Calculations on ZnBeSe₂ in P3m1 with r2SCAN yield a formation energy per atom of -0.85 eV per atom.
With r2SCAN+rVV10, we obtain for MoGa₃₂Sn₇Sb₁₆Te₈ in P-42m a formation energy per atom of -0.13 eV per atom.